Simulation summary

According to HSE06 on r2SCAN geometries, a Ga atom (bonded to 5 O; 3.88 Å from the defect) at an O vacancy (charge +2; the missing O was bonded to 3 Ga; nearest metals Ga at 2.2 Å, Ga at 2.3 Å, Ga at 2.7 Å, Ga at 3.3 Å and Ga at 3.8 Å) in amorphous-phase Ga2O3 (remark: such values missed their lab check; a learned potential made the glass) has a ⁷¹Ga NMR quadrupolar coupling parameter C_Q of 19.1 MHz.

According to r²SCAN, an H atom (neighbours Zn at 1.61 Å (which has 3 O), Zn at 1.63 Å (4 O); nearest O at 2.68 and 2.92 Å) at an O vacancy holding one H (charge +1; as H on metal; the missing O was bonded to 1 Ga and 3 Zn; nearest metals Zn at 1.7 Å, Zn at 1.8 Å, Zn at 2.6 Å, Ga at 3.2 Å and Ga at 3.2 Å) in a-GaZnO (Ga:Zn = 1:1) (remark: such values missed their lab check, which had only other elements; a learned potential made the glass; includes a lasting rearrangement of the glass) has a C_Q(²H) of 0.106 MHz and a quadrupole asymmetry parameter η of 0.07.

According to RPBE//rev-vdW-DF2, the splitting of adsorbed SiBrCl3 into adsorbed SiBrCl2 and one chlorine adatom on the silicon-terminated (210) face of TiSi (axis lengths b < c < a) (remark: the reactant is unbound in this method, so this means little) has a forward activation barrier from the adsorbed reactant of 0.58 eV.

According to LAK ΔSCF on r2SCAN geometries, a Ga atom (with a share of the trapped electrons; neighbours O at 1.86, 1.90 and 1.99 Å; nearest metal In at 2.55 Å; 1.61 Å from the defect) at an O vacancy (charge 0; the missing O was bonded to 1 In and 2 Ga; nearest metals Ga at 1.6 Å, In at 2.2 Å, Ga at 3.1 Å, Ga at 3.7 Å and In at 3.8 Å) in amorphous In-Ga oxide (In:Ga = 1:1) (remark: not checked against measurements; a learned potential made the glass) has a Ga 2p chemical shift in binding energy, referenced to the average of all Ga sites in the defect-free film of -0.42 eV.

According to r2SCAN+rVV10, the etch step *RuO2Cl + *Cl → RuO2Cl2(g) (the Ru is an adatom, and takes Cl from the terrace) on Ru(0001) with 1.0 Cl per nm² on its terrace (1.01 nm² cell) (remark: not checked against measurements; a structure isn't fully relaxed) has a desorption energy of the gaseous product from its lowest adsorbed form found of 6.13 eV.

At the r2SCAN+rVV10 level, a polar tetragonal (P4mm) PbTiO3(001) slab between the (001) faces of two short-circuited chromium electrodes (17 cation-containing layers, TiO2 facing the electrodes, body-centred cubic Cr strained into registry with the film, atomically abrupt, monodomain) (remark: not checked against measurements; carriers spilled into the film in r2SCAN+rVV10, so barriers and fields reflect a pinned band edge, not the interface) shows a zero-field polarization along the film normal for the mid-film geometry of 81.2 μC cm⁻² and a dielectric displacement at the film centre of 80.2 μC cm⁻².

At the PBEsol level, interstitial C in monoclinic ZrO2 (P21/c) (in the lowest form on its migration path) (remark: a rival form or path lies close; not checked against measurements) shows a lowest principal value of the elastic dipole tensor for q = +4, E_F = E_VBM (positive = expansive) of 9.7 eV, an intermediate principal component of the defect elastic dipole in charge state +4, Fermi energy at the valence-band maximum, positive for a defect that expands the host of 12.5 eV and a maximum eigenvalue of the elastic dipole tensor P_ij for q = +4 and E_F = E_VBM (positive = expansive) of 22.1 eV.

At the r²SCAN level, an In atom (neighbours O at 2.14, 2.14, 2.15 and 2.16 Å; nearest metal In at 3.15 Å; 1.99 Å from the defect) with the most spin in its sphere at an O vacancy (charge +1; the missing O was bonded to 4 In; nearest metals In at 2.0 Å, In at 2.3 Å, In at 2.4 Å, In at 2.6 Å and In at 3.7 Å) in amorphous In-Ga-Zn oxide (In:Ga:Zn = 5:1:3) (remark: not checked against measurements; a learned potential made the glass; it may ionize in a larger cell; this method's Ga and In couplings were 30 to 70% too small in two measured radicals; the isotropic part lacks core polarization; this form is never the stable one in HSE06) shows a ¹¹⁵In Fermi contact hyperfine coupling of 3403 MHz, a principal ¹¹⁵In hyperfine coupling constant of least magnitude of 3311 MHz, a principal value of A(¹¹⁵In) with the second-largest magnitude of 3312 MHz and a ¹¹⁵In hyperfine interaction along the principal axis of strongest coupling of 3587 MHz.

According to rev-vdW-DF2, Ti(CH3CH(CH2)CH3)(CH3)Cl2 adsorbed on Al-terminated γ-TiAl(110) (remark: this method missed its lab check) has an energy of formation from Ti(s), CH4(g), HCl(g) and H2(g) of -1.42 eV.

According to ωB97M-V//ωB97X-D3(BJ), gaseous ZrCl(NH2)2 (name: diamidochlorozirconium) has a change in cation energy upon geometry optimization from the neutral structure of -0.15 eV and a ΔE_relax (anion, neutral geometry → anion geometry) of -0.11 eV.

According to BEEF-vdW on rescaled rev-vdW-DF2 geometries, stepped Mo(321) with one Mo atom at a depth of 2.3 Å replaced by Ag (remark: the same calculation in rev-vdW-DF2 missed its lab check on pure metals) has an Ag_Mo defect formation energy with chemical potentials from solid Ag and solid Mo of 2.26 eV and a segregation energy E_seg with respect to the same type of site at a depth of 4.0 Å (negative if this site is favoured) of 0.28 eV.

According to r2SCAN-D4/SMD//B3LYP-D4, the aqueous cleavage of the Nb-O bond of NbO(OH)2-ONbO(OH)2 (a cluster model of Nb2O5) by HF with H3O⁺ (3 further explicit waters, etchant at 1 mol/L, its parts already together, a path on which the metal first binds the new group) (remark: this method missed its lab check; includes the metal's uptake of water; the metal may hold too few waters; forms with a further bridge, which can be much lower, were left out) has a relative Gibbs energy of the pre-reactive complex (25 °C, separated reactants as zero) of -26.3 kJ/mol, a Gibbs free energy of the first transition state (Nb-F bond formation and H transfer) relative to the separated reactants at 25 °C of -4.9 kJ/mol, a Gibbs free energy of the intermediate (bond intact, new non-water ligand on the metal) relative to the separated reactants at 25 °C of -56.6 kJ/mol, a Gibbs energy at 25 °C of the second transition state, where the niobium–oxygen bond breaks, referenced to infinitely separated reactants of -26.1 kJ/mol and a relative Gibbs energy of the post-reaction complex (25 °C, separated reactants as zero) of -48.2 kJ/mol.

At the DD-RSH-CAM level, K at an interstitial site in B4 ZnO shows a nearest-neighbor K-O distance (charge state +1) of 2.27 Å.

At the PBEsol on rescaled r2SCAN geometries (VASP) level, Hf solute atom at an Si lattice site, coherent TB on (111), in cubic Si (Fd-3m) (q = 0, with respect to the same defect in the bulk) (remark: not checked against measurements; a lower structure may be missing) shows a site energy at 1.2 Å from the fault center (hexagonal stacking) of -0.041 eV and a site energy at 2.0 Å from the fault center (cubic stacking) of -0.731 eV.

At the DD-RSH-CAM level, interstitial Cl in Dy2O3 (Ia-3) (remark: a lower state may be missing; the guest may have taken a host atom's site; the host's gap may be too wide; this method missed its lab check; 4f levels left out) shows a transition level ε(+/0) measured from the VBM of 2.18 eV, a transition level ε(+/0) measured down from the CBM of 4.56 eV, a transition level ε(0/−) measured from the VBM of 2.68 eV and a transition level ε(0/−) measured down from the CBM of 4.06 eV.

At the CCSD(T)//ωB97X-D3(BJ) level, the gas-phase dissociative ionization e⁻ + Hacnac → CH3C(O)CHC(CH3)NH + CH3⁺ + 2 e⁻ (parent molecule: 4-methylamino-3-penten-2-one) shows a thermochemical threshold E_th(0 K) of 13.11 eV.

At the r2SCAN+rVV10 level, a bilayer of α-In2Se3-type Ga2S3 (fourfold side down) sliding from AbBcA BaAcB to AbBcA CbBaC stacking (bottom-up stacking notation, uppercase anions) (remark: not checked against measurements) shows a magnitude of the electrostatic potential step across a lone α-In2Se3-type Ga2S3 layer on this lattice of 1.596 V, a change in the electrostatic potential rise from the vacuum below to the vacuum above of -24.4 mV, a switchable 2D polarisation (half the magnitude of the change in vertical dipole per unit area) of 0.108 pC/m and an interlayer binding energy (in AbBcA BaAcB stacking) of 16.43 meV/Å².

According to LDA, Pca2₁ Hf0.5Zr0.5O2 with 12.5% Ce on the cation sites ((001) film, +2% biaxial strain, one Hf14Zr14Ce4O64 SQS) (remark: not checked against measurements) has a lattice constant a of 5.335 Å, a b of 5.151 Å and a lattice constant c of 5.005 Å.

At the harmonic transition-state theory on optB88-vdW//rev-vdW-DF2 level, *HN(CH3)2 → *N(CH3)2 + *H over W(110) (remark: the same calculation in rev-vdW-DF2 missed its lab check on barriers) shows a lg(k_fwd/s⁻¹) at 200 °C of 6.4, a lg(k_fwd/s⁻¹) at 300 °C of 7.6, a lg(k_fwd/s⁻¹) at 400 °C of 8.5, a log10 k_b (s⁻¹ per site, unit coverages) at 300 °C of 0.5 and a base-10 logarithm of the reactive sticking coefficient at 300 °C of 0.0.

At the r2SCAN+rVV10 level, polar o-ZrO2 with 6.25% of the cations replaced by Ga and 1.56% of the O sites left vacant as compensation ((111) film, +2% biaxial strain, one Zr30Ga2O63 SQS) shows an average Born effective charge of Ga of 3.49 e, an average Born effective charge of Zr of 5.33 e and an average Born effective charge of O of -2.65 e.

According to r2SCAN+rVV10//rev-vdW-DF2, the dissociation of SiClN(C(CH3)(NCH3))(CH3)* into Me-amd* and SiCl* on the Si-terminated IrSi(011) surface (axes b < a < c) (Me-amd: N,N'-dimethylacetamidinate) (remark: not checked against measurements) has a ΔE_r (each adsorbed species calculated separately) of 0.54 eV.

At the r²SCAN level, an O atom (bonded to 2 Ga and 1 Zn; to 1 In and 2 Ga without the defect; 2.06 Å from the defect) at an O vacancy (charge +2; the missing O was bonded to 1 Ga and 3 Zn; nearest metals Zn at 2.1 Å, Zn at 2.1 Å, Ga at 2.1 Å, Zn at 2.3 Å and Ga at 3.1 Å) in amorphous-phase InGaZnO4 (remark: such values missed their lab check; a learned potential made the glass) shows an electric quadrupole coupling constant C_Q of the O-17 nucleus of 4.63 MHz and a quadrupole asymmetry parameter η of 0.49.

At the HSE06 level, a pair made of a missing In atom and H at an interstitial site in CuAu-I ordered In0.5Ga0.5As (chemically ordered alloy, most stable configuration at every charge state) (remark: it may have changed its form; not checked against measurements) shows a (0/-1) charge transition level above the VBM at +2% biaxial strain in the (001) plane of 0.230 eV.

According to ωB97M-V//ωB97X-D3(BJ), the gas-phase dissociation Zr(NMe2)2(OH)2⁺ → Zr(NMe2)2(OH)⁺ + OH (remark: not checked against measurements) has a dissociation energy D_0 of 3.88 eV.

According to r2SCAN with semicore states, an O atom (bonded to 1 Ga and 3 Zn at 1.84 to 2.14 Å) in a-GaZnO (Ga:Zn = 1:2) (quenched, defect-free, sample ID 2) (remark: such values missed their lab check; a learned potential made the glass; the sign means little, as η is near 1) has an electric quadrupole coupling constant C_Q of the O-17 nucleus of -3.37 MHz.

At the transition-state theory on ωB97M-V//r2SCAN+rVV10 level, the reaction O-H* + Ru(dmbd)(CO)3 → O-Ru(CO)3(dmbd·H)* (Ru(dmbd)(CO)3 = tricarbonyl(2,3-dimethylbutadiene)ruthenium) on amorphous HfO2 with 6.7 OH per 100 Å² of surface (A = 1.19 nm², P = 10 Pa) (remark: r2SCAN+rVV10 missed its lab check on sticking probabilities; a lower path may exist; one patch of a glass that a learned potential made; with estimated vibrations) shows a log10 of the rate constant from the adsorbed state in s⁻¹ at 250 °C of -5.1.

At the scalar-relativistic ωB97M-V level, the chlorine–palladium neutral-atom pair in isolation (lowest-energy state found, classical scattering from the repulsive branch, as a function of c.m. collision energy) (remark: not checked against measurements) shows a transport cross-section σ_tr at E = 100 eV of 3.75 Å², a transport cross-section σ_tr at E = 300 eV of 2.36 Å², a transport cross-section σ_tr at E = 1000 eV of 1.27 Å² and a transport cross-section σ_tr at E = 3000 eV of 0.617 Å².

At the HSE06 level, Si replacing Se in monoclinic As2Se3 (C2/m) (4i Wyckoff site, 3 As neighbours, mean distance 2.64 Å) (remark: a further charge may be stable; this method missed its lab check) shows a highest thermodynamically stable charge state of 0.00 e and a lowest value of q among the stable charge states of -2 e.

According to r2SCAN+rVV10//rev-vdW-DF2, solid Pr(C5HMe4)3 (C5HMe4 has SMILES Cc1c(C)c(C)[cH-]c1C) (molecular crystal, space group R-3, 2 formula units per primitive cell) (remark: the same calculation in rev-vdW-DF2 missed its lab check on differences between like compounds; melting and decomposition are ignored) has a base-10 logarithm of the vapor pressure in Pa at 25 °C of -9.9, a base-10 logarithm of the vapor pressure in Pa at 200 °C of 0.1, a base-10 logarithm of the vapor pressure in Pa at 250 °C of 1.8, a base-10 logarithm of the vapor pressure in Pa at 300 °C of 3.1 and a T_subl at p_sat = 1 Torr of 536 K.

According to scalar-relativistic r2SCAN, an isolated pair of neutral B and Na atoms (lowest electronic state found, the interaction energy over the bare nuclei's repulsion) (remark: not checked against measurements) has a V(r)/[Z₁Z₂e²/(4πε₀r)] at a separation of 0.25 Å of 0.279, a V(r)/[Z₁Z₂e²/(4πε₀r)] at a separation of 0.3 Å of 0.238, a V(r)/[Z₁Z₂e²/(4πε₀r)] at a separation of 0.35 Å of 0.201, a V(r)/[Z₁Z₂e²/(4πε₀r)] at a separation of 0.4 Å of 0.167, a V(r)/[Z₁Z₂e²/(4πε₀r)] at a separation of 0.45 Å of 0.138 and a V(r)/[Z₁Z₂e²/(4πε₀r)] at a separation of 0.5 Å of 0.113.

At the ωB97X-D3(BJ) level, the post-reaction complex for the gas-phase ligand metathesis WCl6 + AlI3 → WCl5I + AlClI2 (S = 0) shows an entropy minus the summed entropies of the isolated reactants, all at 1 bar and 298 K of -153.5 J/(mol K), an additional inter-reactant Cl–I bond distance of 4.78 Å, a MBO(Cl–I) for the additional bond between reactants 1 and 2 of 0.14, an additional inter-reactant Cl–Al bond distance of 2.32 Å, a MBO(Cl–Al) for the additional bond between reactants 1 and 2 of 0.60 and a Hirshfeld group charge Q of the atoms originating from the first reactant of 0.05 e.

At the B2GP-PLYP-D3(BJ)//ωB97X-D3(BJ) level, the gas-phase ion-pair formation e⁻ + GaF2 → GaF⁺ + F⁻ + e⁻ (remark: not checked against measurements) shows a thermochemical threshold E_th(0 K) of 10.08 eV.